DFT results

## alpha-quartz SiO2 in P3221, No. 154, substitutional N impurity at the O site adjacent to a substitutional As impurity at the Si site (NO–AsSi), charge -1, spin 1/2, about C1 symmetry, nucleus: O with 2 Si at 1.60 to 1.61 Å, 4.4 Å from the atom with the most spin
DD-PBE0 on HSE06 geometries results
remark: this charge is never the stable one
isotropic ¹⁷O hyperfine coupling a: -7.79 MHz
axial ¹⁷O hyperfine coupling b (A∥ = a + 2b): -0.90 MHz
quadrupole coupling eQVzz/h of ¹⁷O: -5.44 MHz
net spin on the atom (in its Voronoi cell): 0.006 electrons

## baddeleyite-type HfO2, substitutional C impurity at the O site (CO), charge -1, spin 1/2, on the O site with 4 Hf at a mean 2.20 Å, about C1 symmetry, nucleus: O with 4 Hf at 2.15 to 2.22 Å, 2.69 Å from the atom with the most spin
HSE06 results
remark: this charge is never the stable one
isotropic ¹⁷O hyperfine coupling a: -9.82 MHz
axial ¹⁷O hyperfine coupling b (A∥ = a + 2b): -4.79 MHz
quadrupole coupling eQVzz/h of ¹⁷O: -0.74 MHz
field-gradient asymmetry η: 0.30
net spin on the atom (in its Voronoi cell): 0.030 electrons
net s spin on the atom (in its PAW sphere): 0.001 electrons